When SrZnSn2(010) surface (P21/m, no. 11) (slab thickness = 13.5 Å) is calculated with HISS, the calculated band gap is 0.0 eV.
We ran HSE06 on BaSnS3(010) surface (Pnma, no. 62) (slab thickness = 3.9 Å) and found that its calculated band gap is 3.8 eV.
When a (100) surface slab of Ta6Ru5Rh (thickness ≈ 12 Å, indexed as {110} in the underlying tetragonal cell) is calculated with r2SCAN, the calculated band gap is 0.0 eV.
We ran r2SCAN+rVV10 on Sr6Pt2Au (P-31m, no. 162) and found that its calculated band gap is 0.0 eV.
We ran MVS on a 2D form of W2SeTe3 (Cm, no. 8) (thickness of 2 layers) and found that its calculated band gap is 1.0 eV.
We ran r2SCAN on Mg3Gd(110) surface (Fm-3m, no. 225) (slab thickness = 7.7 Å) (remark: not the ground state) and found that its calculated band gap is 0.0 eV.
When Mg6AuGa(100) surface (I4/mmm, no. 139) (slab thickness = 12.3 Å) is calculated with HSE06, the calculated band gap is 0.0 eV.
We ran HSE06 on the (110) surface of NbRu2Fe (P4/mmm) (8.8 Å film) and found that its calculated band gap is 0.0 eV.
We ran PBEsol on HfZrIr2Ni2 (Pm, no. 6) and found that its calculated band gap is 0.0 eV.
We ran PBEsol on IrCo2Pt(100) surface (P4/nmm, no. 129) (slab thickness = 7.4 Å) and found that its calculated band gap is 0.0 eV.
We ran HSE06 on BeP2(001) surface (C2/c, no. 15) (slab thickness = 7.5 Å) and found that its calculated band gap is 1.2 eV.
When B2 TaRu is calculated with PBEsol+DMFT, the calculated band gap is 0.0 eV.